Computed values

At the SevenNet-0 (machine-learned potential) level, a neutral vacant Nb site (site 1 of 2) in ordered Ta₀.₄Nb₀.₆N (P-6m2, no. 187) (40-atom cell, chemical potentials of the pure elements) shows a defect formation enthalpy ΔHf of 1.50 eV.